{"formula": "orthorhombic KClO2 (potassium chlorite)", "sg": "Cmcm", "xc": "r2SCAN", "ΔEf [eV atom⁻¹]": -0.77}
{"formula": "hexagonal Ti6MnAs2", "sg": "P-62m", "xc": "r2SCAN", "ΔEf [eV atom⁻¹]": -0.63}